{"compound": "gaseous IrO⁻", "system": "triplet, anion of: iridium monoxide", "method": "ωB97X-D3(BJ)", "zero-point energy [eV]": 0.061, "harmonic wavenumber [cm-1]": 981}
{"compound": "O interstitial in amorphous In-Ga-Zn-O (In:Ga:Zn = 2:1:2)", "system": "site forming a peroxide in charge state 0, one O bonded to Ga (2.05 Å) and In (2.24 Å), the other to Ga (1.91 Å) and In (2.21 Å)", "method": "HSE06 (relaxed in HSE06)", "remark": "a learned potential made the glass; not checked against measurements, and a related check on crystals missed; one site in one model", "effective correlation energy U [eV]": -0.46}
{"compound": "(111) surface of TiN with a full oxygen overlayer where the next nitrogen layer would lie and hydrogen on every third oxygen atom", "system": "N atom (in C2H8N, which has no bond to the surface; bonded to 2 H and 2 C; donating 2 H bonds to O) of reacted HNMe2 (turned into C2H8N (with H from the slab, with no bond to the surface)), coverage 1.08 × 10¹⁴ cm⁻²", "method": "r2SCAN on r2SCAN+rVV10 geometries", "remark": "an idealized termination; other products may be lower", "Bader charge of N (ground state) [e]": -1.25}
{"compound": "N segregated to the coincidence interface between Mo(001) and TiN(001)", "system": "most stable interstitial configuration, interfacial area of 0.79 nm² per solute, 8:9 surface-cell matching, rotated 45°, strains of -0.7% and -0.7% applied to TiN", "method": "r2SCAN meta-GGA", "remark": "not checked against measurements; an idealized interface, with no sites tried inside the TiN", "segregation energy from an interstitial site in bulk Mo (negative if bound) [eV]": -1.90}
{"compound": "ZB gallium arsenide", "system": "Be incorporated on the Ga sublattice complexed with interstitial H (Be_Ga–H_i), charge 0, C3v symmetry, atom: the defect's H, with 1 As and 1 Be as neighbours", "method": "r2SCAN meta-GGA", "on-site force constant (stiffest axis, with all other atoms held) [eV/Å²]": 16.2, "on-site force constant (middle axis, with all other atoms held) [eV/Å²]": 0.50, "on-site force constant (softest axis, with all other atoms held) [eV/Å²]": 0.49, "harmonic zero-point energy with H less that with D [meV]": 51}
{"compound": "amorphous multicomponent oxide with In, Ga and Zn cations in a mole ratio of 3:1:2", "system": "In atom (neighbours O at 2.05, 2.14, 2.15, 2.15 and 2.31 Å; nearest metal In at 3.20 Å; 2.2 Å from the defect) at an O vacancy (charge +1; the missing O was bonded to 3 In; nearest metals In at 2.0 Å, In at 2.0 Å, In at 2.2 Å, Ga at 3.5 Å and Zn at 3.7 Å)", "method": "r2SCAN meta-GGA", "remark": "not checked against measurements; a learned potential made the glass; this method's Ga and In couplings were 30 to 70% too small in two measured radicals; the isotropic part lacks core polarization; this form is never the stable one in HSE06", "isotropic ¹¹⁵In hyperfine coupling [MHz]": 382, "principal ¹¹⁵In hyperfine value (smallest in size) [MHz]": 366, "principal ¹¹⁵In hyperfine value (middle in size) [MHz]": 369, "principal ¹¹⁵In hyperfine value (largest in size) [MHz]": 412}
{"compound": "amorphous InGaZnO4", "system": "Zn atom (bonded to 4 O; 3.88 Å from the defect) at interstitial H (charge +1; as a hydroxyl; nearest metals Ga at 2.4 Å, Ga at 2.5 Å, Zn at 2.7 Å, Ga at 3.0 Å and Ga at 3.1 Å)", "method": "HSE06 on r2SCAN geometries", "remark": "such values missed their lab check; a learned potential made the glass; the sign means little, as η is near 1", "quadrupole coupling C_Q of ⁶⁷Zn [MHz]": 21.1}
{"compound": "gaseous CH2Br", "system": "name: bromomethyl radical", "method": "ωB97M-V//ωB97X-D3(BJ)", "C 2p share of the orbital emptied by vertical ionization [%]": 72, "Br 4p share of the orbital emptied by vertical ionization [%]": 26, "root-mean-square radius of the orbital emptied by vertical ionization [Å]": 1.5}
{"compound": "titanium on the gallium site near the interface of a-Al2O3 on a-InGaZnO4", "system": "a-InGaZnO4 side of interface 1, d = 2.2 Å", "method": "HSE06 hybrid DFT", "remark": "one site in one model; shallow levels aren't counted", "stable charge across the gap of amorphous InGaZnO4 [e]": 1}
{"compound": "the reaction Co(CH2CHCH)(CO)3* → Co(CO)3* + CH2CHCH* on Co(0001)", "method": "harmonic transition-state theory on r2SCAN+rVV10//rev-vdW-DF2", "remark": "the same calculation in rev-vdW-DF2 missed its lab check on barriers; a ligand is bound by another atom than usual; its magnetic state may differ from rev-vdW-DF2's; the saddle is mainly another motion than the bond's breaking", "log10 of the backward rate constant in s⁻¹ (300 °C, per site at unit coverages)": 7.7}
{"compound": "adsorbed CH2NH on Al-terminated Al3Ta(110)", "method": "RPBE//rev-vdW-DF2", "remark": "the same calculation in rev-vdW-DF2 missed its lab check", "adsorption energy (negative if bound) [eV]": -0.81, "formation energy (against CH4(g), NH3(g) and H2(g)) [eV]": 1.65}
{"compound": "WHOCl3* + H* → WOCl3* + H2* step on the (110) surface of W", "method": "optB88-vdW//rev-vdW-DF2", "remark": "the same calculation in rev-vdW-DF2 missed its lab check; the barrier may be far too high, as the path may not begin at the reactant's lowest pose; only an estimate, as no saddle converged", "activation barrier from the separately adsorbed reactants [eV]": 0.82}
{"compound": "anatase titanium dioxide", "system": "interstitial Al (Al_i)", "method": "r2SCAN meta-GGA", "distance from the Al atom to its nearest neighbour, O (charge +3) [Å]": 1.81}
{"compound": "substrate-free Hf0.5Zr0.5O2 film with a thickness of 8 cation layers, cut parallel to the (110) plane of the polar Pca21 crystal", "system": "polar axis [001], Hf planes alternating with Zr planes, O → 2 Cl substitution at a coverage of 1 per 37 Å² on each surface", "method": "r2SCAN+rVV10", "remark": "not checked against measurements", "mean cation Bader charge in cation layer 1 (counted from the surface, mean of both faces) [e]": 2.60, "mean cation Bader charge in cation layer 2 (counted from the surface, mean of both faces) [e]": 2.65, "mean cation Bader charge in cation layer 3 (counted from the surface, mean of both faces) [e]": 2.68, "mean cation Bader charge in cation layer 4 (counted from the surface, mean of both faces) [e]": 2.67}
{"compound": "Cl⁻ production by DEA to gas-phase IrCl(CO) with Ir(CO) as the neutral fragment", "method": "B2GP-PLYP-D3(BJ)//ωB97X-D3(BJ)", "remark": "not checked against measurements", "thermochemical threshold energy at 0 K [eV]": -0.25}
{"compound": "bare Ru(0001)", "system": "surface Ru atom (bonded to H and 9 Ru, and to Si of the adsorbate; 0.1 Å above the adsorbate-free surface's top heavy atom; one of 2 alike) beside reacted SiH3 (split into SiH (on Ru) and 2 × H (on Ru)), coverage 0.99 per nm²", "method": "r2SCAN ΔSCF on r2SCAN+rVV10 geometries", "remark": "its lab check passed, but had no case like this; other products may be lower", "core-level Ru 3d5/2 binding energy (from the Fermi level, calibrated to one measured line) [eV]": 279.63, "core-level Ru 3d5/2 binding-energy shift (relative to the substrate's own line) [eV]": -0.36, "initial-state part of the Ru 3d5/2 shift (relative to the substrate's own line) [eV]": -0.36, "final-state (screening) part of the Ru 3d5/2 shift (relative to the substrate's own line) [eV]": 0.00}
{"compound": "gas-phase reaction AlF2Cl → AlFCl + F", "method": "r2SCAN-D4//PBE0-D3(BJ)", "remark": "not checked against measurements", "bond dissociation enthalpy at 298 K [kJ/mol]": 628.2}
{"compound": "the reaction BNB* → BN* + B* on Ir(111)", "method": "harmonic transition-state theory on optB88-vdW//rev-vdW-DF2", "remark": "the same calculation in rev-vdW-DF2 missed its lab check on barriers", "log10 of the forward rate constant in s⁻¹ (200 °C)": -4.2, "log10 of the forward rate constant in s⁻¹ (300 °C)": -1.2, "log10 of the forward rate constant in s⁻¹ (400 °C)": 0.9, "log10 of the backward rate constant in s⁻¹ (300 °C, per site at unit coverages)": 7.5}
{"compound": "Si(100)-(2×1), with one H on each dimer atom", "system": "C atom (in C5H13O2Si; bonded to 3 H and O; one of 2 alike) of the adsorbed product of the step Si-H* + Si(nPr)(OMe)3 → Si-Si(nPr)(OMe)2* + MeOH, coverage 0.85 per nm²", "method": "HSE06 ΔSCF on r2SCAN+rVV10 geometries", "remark": "not checked against measurements; the product may have lower forms", "core-level C 1s binding-energy shift (relative to C bonded to 3 H and O in gaseous Si(nPr)(OMe)3) [eV]": -1.39}
{"compound": "MoP", "space_group": "P-6m2", "system": "Co on P's site, rich limits set by the pure elements or spontaneous vacancies, ignoring other compounds", "method": "PBEsol on r2SCAN geometries", "remark": "not checked against measurements", "solution energy (Mo-rich, Co from bulk Co) [eV]": 1.70, "solution energy (P-rich, Co from bulk Co) [eV]": 3.23}
{"compound": "amorphous Si3N4 surface with 4.3 NH2 nm⁻² and 4.3 NH nm⁻²", "system": "reaction N-H* + Ru(PhEt)(Et-chd) → N-Ru(Et-chd)(PhEt·H)* (Ru(PhEt)(Et-chd) = (1-ethyl-1,4-cyclohexadiene)(ethylbenzene)ruthenium) at a full inhibitor layer of acetic acid (bound by AcOH + NH2* → C2H3O2* + NH3; 4.3 per nm²), less one molecule per cell,, 1.16 nm² surface unit cell, gas-phase pressure of 10 Pa", "method": "transition-state theory on rev-vdW-DF2//r2SCAN+rVV10", "remark": "not checked against measurements; a spectator ligand has slipped on or left its metal; an unconfirmed saddle; crowded by its periodic images; its edge-sharing tetrahedra may be unusually reactive; one patch of a glass that a learned potential made; the product can fall back, so it assumes a further step that takes 1 s; the slab has a lower form; with estimated vibrations", "log10 of the net rate per site in s⁻¹, ignoring competing reactions (150 °C)": -28.2, "log10 of the net rate per site in s⁻¹, ignoring competing reactions (250 °C)": -25.8, "log10 of the net rate per site in s⁻¹, ignoring competing reactions (350 °C)": -24.2}
{"compound": "isolated neutral Sb–Os diatomic system", "system": "lowest state found, classical two-body scattering using the repulsive portion of V(R), COM collision energy", "method": "scalar-relativistic LDA", "remark": "not checked against measurements", "momentum-transfer cross section (at 100 eV) [Å²]": 5.56, "momentum-transfer cross section (at 300 eV) [Å²]": 3.68, "momentum-transfer cross section (at 1000 eV) [Å²]": 2.13, "momentum-transfer cross section (at 3000 eV) [Å²]": 1.20}
{"compound": "2H-tungsten diselenide", "system": "Mo incorporated on the W sublattice complexed with a Se vacancy defect (MoW–VSe), 2H polytype, at the measured lattice, charge 0, atom: Mo with 5 Se at 2.49 to 2.53 Å and 2 W at 3.09 Å, part of the defect", "method": "r2SCAN ΔSCF", "remark": "such values missed their lab check, which had only other elements", "core-level Mo 3d binding-energy shift (relative to Mo on W's site at charge 0) [eV]": 0.00, "initial-state part of the Mo 3d shift (relative to Mo on W's site at charge 0) [eV]": 0.05, "final-state (screening) part of the Mo 3d shift (relative to Mo on W's site at charge 0) [eV]": -0.05}
{"compound": "single Cl2 molecule on a pristine freestanding hexagonal SiO2 bilayer", "system": "permeation TS", "method": "r2SCAN+rVV10", "remark": "within the noise", "imaginary wavenumber along the path with the sheet held still [cm-1]": 96}
{"compound": "pre-reactive complex in the gas-phase reaction of MoOF4 with HOSiH2OSiH2OH to give MoO(OSiH2OSiH2OH)F3 and HF", "system": "singlet; second reactant: a molecular model of a pair of neighbouring silanols; surface modeled: silica", "method": "ωB97M-V//ωB97X-D3(BJ)", "remark": "not checked against measurements", "enthalpy at 298 K relative to the separated reactants [kJ/mol]": -78.9}
{"compound": "gaseous (CH3)2CHNNNC(CH3)2", "method": "ωB97M-V//ωB97X-D3(BJ)", "remark": "not checked against measurements", "adiabatic electron affinity [eV]": 0.10}
{"compound": "gas-phase reaction InMe2(dmp) → InMe2 + dmp", "system": "dmp: 3-dimethylaminopropyl", "method": "a collision-limit estimate on CCSD(T)//PBE0-D3(BJ)", "remark": "not checked against measurements", "log10 of an upper bound on the high-pressure rate constant in s⁻¹ (200 °C)": -14.9, "log10 of an upper bound on the high-pressure rate constant in s⁻¹ (300 °C)": -8.6, "log10 of an upper bound on the high-pressure rate constant in s⁻¹ (400 °C)": -4.2}
{"compound": "single Al atom on freestanding 1H-WSe2 monolayer with one Se vacancy in the top Se layer", "system": "adsorbed from above, 80-atom sheet supercell", "method": "HSE06+rVV10 on r2SCAN+rVV10 geometries", "highest filled level relative to the vacuum (on the atom's side) [eV]": -5.45, "lowest empty level relative to the vacuum (on the atom's side) [eV]": -4.27}
{"compound": "the aqueous reaction H2O + Si(OH)3(CH2Si(OH)3) → Si(OH)3(CH3) + Si(OH)4", "system": "undissociated molecules at 1 mol/L in pure water, no explicit solvent", "method": "DLPNO-CCSD(T)/CBS//B3LYP-D4 plus ωB97M-V/SMD solvation", "remark": "checked against only a few measurements", "Gibbs energy of reaction at 25 °C [kJ/mol]": -94.3}
{"compound": "amorphous HfO2 with 6.7 OH/nm²", "system": "reaction C2H5S* + H* → EtSH at a full inhibitor layer of ethanethiol (bound by EtSH + OH* → C2H5S* + H2O; 3.3 per nm²), 1.19 nm² of surface per supercell", "method": "transition-state theory on r2SCAN+rVV10", "remark": "this method missed its lab check on layers' densities and losses; one patch of a glass that a learned potential made; the reference surface relaxed to a lower form", "Arrhenius activation energy of the forward reaction (250 °C) [eV]": 0.72, "log10 of the prefactor of the forward reaction in s⁻¹ (250 °C)": 12.6, "log10 of the rate constant of the forward reaction in s⁻¹ (250 °C)": 5.6, "log10 of the reverse rate constant in s⁻¹ (250 °C)": 12.5, "Arrhenius activation energy of desorption of the gaseous product (250 °C) [eV]": 1.44, "log10 of the prefactor of desorption of the gaseous product in s⁻¹ (250 °C)": 17.3}
{"compound": "Si2H6 on hydroxylated bixbyite Y2O3(111) with 3.1 bridging OH per nm²", "system": "associative (non-dissociative) adsorption at 0.52 nm⁻²", "method": "rev-vdW-DF2//r2SCAN+rVV10", "remark": "not checked against measurements", "adsorption energy (negative if bound) [eV]": -0.88}
{"compound": "amorphous In-Ga-Zn oxide (In:Ga:Zn = 5:1:3)", "system": "O atom (neighbours Ga at 1.80 Å (which has 4 O), In at 2.16 Å (5 O), In at 2.18 Å (6 O); 3.27 Å from the defect) at an O vacancy (charge +1; the missing O was bonded to 3 In and 1 Zn; nearest metals Zn at 1.9 Å, In at 2.1 Å, In at 2.2 Å, In at 2.8 Å and Zn at 3.0 Å)", "method": "HSE06 on r2SCAN geometries", "remark": "not checked against measurements; a learned potential made the glass; it may ionize in a larger cell; this form is never the stable one in HSE06", "isotropic ¹⁷O hyperfine coupling [MHz]": -67.7, "principal ¹⁷O hyperfine value (smallest in size) [MHz]": -60.3, "principal ¹⁷O hyperfine value (middle in size) [MHz]": -60.3, "principal ¹⁷O hyperfine value (largest in size) [MHz]": -82.4}